First-principles data

| compound | case | functional | remark | mean length of the bonds involved in the stretch [Å] | longitudinal Cartesian force constant between the bonded atoms [eV/Å²] |
|---|---|---|---|---|---|
| α-cristobalite SiO2(101) with 2.4 OSiMe3 and 2.4 OH per nm² | band of the symmetric Si-C stretch of CH3 bonded to Si (mixed with the symmetric Si-O stretch of O bonded to two Si; 4 modes per cell), 1.6 nm² cell | r2SCAN+rVV10 | one of several forms of this termination | 1.860 | 15.2 |